DFT results

| formula | space group | case | method | remark | result |
|---|---|---|---|---|---|
| NiPtSi$_{2}$ | #26 | Cu substitutional on Ni (Cu$_{\mathrm{Ni}}$) (next to 2 Ni, 2 Pt and 6 Si), Cu doping level: 12.5% | PBEsol | - | density of states within about 0.4 eV of the Fermi level 0.306 states/eV per atom |
| CNb$_{4}$P$_{3}$ | #156 | neutral vacant Nb site (Va$_{\mathrm{Nb}}$) (site 6 of 8), periodic cell with 48 atoms | r²SCAN+rVV10 | - | density of states within about 0.4 eV of the Fermi level 0.443 states/eV per atom |
| MnZn | Pm-3m | Ni substituting for Mn, 25% Ni | PBEsol | - | density of states within about 0.4 eV of the Fermi level 0.595 states/eV per atom; spin polarisation near the Fermi level -39.85 %; net spin moment of the cell 8.171 μB; largest spin moment on one atom 2.708 μB |
| F$_{3}$P$_{3}$Pb$_{2}$Ti$_{2}$ | #10 | C substitutional on P (C$_{\mathrm{P}}$) (site 1 of 2), on 1 of 9 sublattice sites | LDA | - | density of states within about 0.4 eV of the Fermi level 0.409 states/eV per atom |
| ZrWC | P3m1 | neutral W vacancy, 27-atom cell | PBEsol | - | density of states within about 0.4 eV of the Fermi level 0.596 states/eV per atom |
| Pt$_{2}$Si$_{2}$Th | #71 | neutral Si-on-Pt antisite defect (Si$_{\mathrm{Pt}}$), 25-atom supercell at -1.2% (100) epitaxial strain | r²SCAN | - | density of states within about 0.4 eV of the Fermi level 0.385 states/eV per atom |
| CdPbTe$_{2}$ | #166 | - | r²SCAN | - | density of states within about 0.4 eV of the Fermi level 0.080 states/eV per atom |
| MoSi2-type Ti$_{2}$Zn | - | - | LDA | - | density of states within about 0.4 eV of the Fermi level 0.945 states/eV per atom |
| NbMoGe4 | Pmc21 | - | LDA (VWN) | - | density of states within about 0.4 eV of the Fermi level 0.373 states/eV per atom |
| CsCl-type AlRu | - | - | r²SCAN | - | density of states within about 0.4 eV of the Fermi level 0.697 states/eV per atom |
| S$_{2}$SeTi$_{3}$ | #187 | vanadium substitutional on Ti (next to 3 S and 3 Se), V doping level: 16.7% | PBE | - | density of states within about 0.4 eV of the Fermi level 0.512 states/eV per atom |
| TiCo | R-3m | - | LDA | - | density of states within about 0.4 eV of the Fermi level 1.145 states/eV per atom |
| PtSn$_{4}$ | #68 | Pd substitutional on Pt (Pd$_{\mathrm{Pt}}$), Pd doping level: 25% | r²SCAN | - | density of states within about 0.4 eV of the Fermi level 0.334 states/eV per atom |
| Ti2Co3Ga | P63/mmc | - | LDA | - | density of states within about 0.4 eV of the Fermi level 1.274 states/eV per atom |
| C$_{2}$MgY$_{2}$ | #187 | Ag substitutional on Mg (Ag$_{\mathrm{Mg}}$), on 1 of 7 sublattice sites | PBEsol | doubtful: the average over energy may be far from the value at the Fermi level itself, and can even change the other way | density of states within about 0.4 eV of the Fermi level 0.306 states/eV per atom |
| CdMn$_{2}$S$_{4}$ | #227 | - | PBEsol | not the ground state | density of states within about 0.4 eV of the Fermi level 0.555 states/eV per atom; spin polarisation near the Fermi level 50.85 %; largest spin moment on one atom 3.622 μB |
| NbS$_{7}$SeW$_{3}$ | #156 | neutral vacant S site (Va$_{\mathrm{S}}$) (site 7 of 7), periodic cell with 36 atoms | GFN1-xTB (tight binding) | doubtful: the average over energy may be far from the value at the Fermi level itself, and can even change the other way | density of states within about 0.4 eV of the Fermi level 0.282 states/eV per atom |
| Be3La2AsP3 | P-6m2 | - | AM05 | - | density of states within about 0.4 eV of the Fermi level 0.215 states/eV per atom |
| CuSn4 | Ccce | - | PBEsol | - | density of states within about 0.4 eV of the Fermi level 0.431 states/eV per atom |
| S$_{4}$VW | #187 | - | LDA | - | density of states within about 0.4 eV of the Fermi level 0.383 states/eV per atom; spin polarisation near the Fermi level -5.75 %; largest spin moment on one atom 0.276 μB |
| CaFe$_{4}$Ta | #216 | Sc substitutional on Ta (Sc$_{\mathrm{Ta}}$), on 1 of 4 sublattice sites | PBEsol | - | density of states within about 0.4 eV of the Fermi level 0.852 states/eV per atom; spin polarisation near the Fermi level -1.80 %; net spin moment of the cell 22.13 μB; largest spin moment on one atom 1.649 μB |
| B20 NiSi | P213 | Al substituting for Ni, 25% Al | PBEsol | - | density of states within about 0.4 eV of the Fermi level 0.393 states/eV per atom |
| LaRu4P12 | Im-3 | Ir substituting for Ru, 1 in 8 | r²SCAN | - | density of states within about 0.4 eV of the Fermi level 0.176 states/eV per atom |
| Al$_{4}$CuPt$_{3}$ | #146 | Cd substitutional on Al (Cd$_{\mathrm{Al}}$) (next to 2 Cu and 5 Pt), Cd doping level: 25% | PBE | doubtful: the average over energy may be far from the value at the Fermi level itself, and can even change the other way | density of states within about 0.4 eV of the Fermi level 0.239 states/eV per atom |
| Cu3Se2 | Cm | neutral Se vacancy, 30-atom cell | PBEsol | doubtful | density of states within about 0.4 eV of the Fermi level 0.439 states/eV per atom |
| NbS$_{2}$Se$_{2}$W | - | nanosheet, biaxially strained in-plane by +1.6% | PBE+SOC | - | density of states within about 0.4 eV of the Fermi level 0.443 states/eV per atom |
| O$_{4}$TiV | #65 | - | PBE | - | density of states within about 0.4 eV of the Fermi level 0.418 states/eV per atom; spin polarisation near the Fermi level 93.84 %; largest spin moment on one atom 0.914 μB |
| HfVN2 | P-6m2 | neutral Hf interstitial, 32-atom cell | PBEsol | - | density of states within about 0.4 eV of the Fermi level 0.575 states/eV per atom |
| IrAl3 | P63/mmc | - | LAK | - | density of states within about 0.4 eV of the Fermi level 0.188 states/eV per atom |
| Cu$_{2}$Ni | #71 | neutral C interstitial (C$_{\mathrm{i}}$), periodic cell with 27 atoms | r²SCAN+rVV10 | doubtful | density of states within about 0.4 eV of the Fermi level 0.674 states/eV per atom |
| ordered Hf$_{0.5}$Zr$_{0.5}$W$_{0.5}$Mo$_{1.5}$ | #160 | Re substitutional on Mo (Re$_{\mathrm{Mo}}$), on 1 of 12 sublattice sites | RPBE | - | density of states within about 0.4 eV of the Fermi level 0.539 states/eV per atom |
| Zr2TiPtSi4 | Pm | - | r²SCAN | - | density of states within about 0.4 eV of the Fermi level 0.482 states/eV per atom |